According to DFT-r2SCAN, Sc2IrPd (space group P4/mmm) has a calculated SOC-corrected band gap of 0.00 eV. At the r2SCAN+rVV10 level, SnSiSe3 (space group P-31m) shows a calculated SOC-corrected band gap of 0.00 eV. According to DFT-HSE06, Pd4SnTe (space group Cmcm) has a calculated SOC-corrected band gap of 0.00 eV. At the DFT-r2SCAN level, Hf4AlSnN2 (space group P-6m2) shows a calculated SOC-corrected band gap of 0.00 eV. At the DFT-r2SCAN level, Ba7PtAu4 (space group Cm) shows a calculated SOC-corrected band gap of 0.00 eV. At the DFT-r2SCAN level, Ba2AgAu6Si (space group R-3m) shows a calculated SOC-corrected band gap of 0.00 eV. According to DFT-r2SCAN, Li2Sn5 (space group P4/mbm) has a calculated SOC-corrected band gap of 0.00 eV. According to r2SCAN+rVV10, Y4PdTeSe2 (space group P2/m) has a calculated SOC-corrected band gap of 0.00 eV. At the DFT-r2SCAN level, NiSn3 (space group P6_3/m) shows a calculated SOC-corrected band gap of 0.00 eV. According to r2SCAN+rVV10, Sr2Au2BiAs (space group P-6m2) has a calculated SOC-corrected band gap of 0.00 eV. At the DFT-r2SCAN level, Ag3Au6Ge (space group P21/m) shows a calculated SOC-corrected band gap of 0.00 eV. At the DFT-r2SCAN level, La6Au5Sn (space group Cmmm) shows a calculated SOC-corrected band gap of 0.00 eV. According to DFT-r2SCAN, PtCuAg2 (space group Pmm2) has a calculated SOC-corrected band gap of 0.00 eV. According to DFT-HSE06, La5SbS4 (space group I4/mmm) has a calculated SOC-corrected band gap of 0.00 eV. At the DFT-r2SCAN level, TiNb2Te4 (space group C2/m) shows a calculated SOC-corrected band gap of 0.00 eV. At the DFT-HSE06 level, Sr3Pd4Sn2As2 (space group P-3m1) shows a calculated SOC-corrected band gap of 0.00 eV. At the DFT-r2SCAN level, Hf2Mo3B4 (space group Pnma) shows a calculated SOC-corrected band gap of 0.00 eV. According to DFT-r2SCAN, MnPd3Au2 (space group Cmmm) has a calculated SOC-corrected band gap of 0.00 eV. At the DFT-r2SCAN level, Co2Ni5Pt2 (space group C2/m) shows a calculated SOC-corrected band gap of 0.00 eV. At the DFT-r2SCAN level, UCm4O10 (space group I4/m) shows a calculated SOC-corrected band gap of 0.00 eV. According to DFT-HSE06, Zr3TaN2 (space group Cmcm) has a calculated SOC-corrected band gap of 0.00 eV. According to DFT-r2SCAN, Sc6Fe2Sn (space group Immm) has a calculated SOC-corrected band gap of 0.00 eV. At the DFT-HSE06 level, CaBi2O5 (space group Cmcm) shows a calculated SOC-corrected band gap of 0.00 eV. According to DFT-r2SCAN, LaPtAl3 (space group Pnma) has a calculated SOC-corrected band gap of 0.00 eV.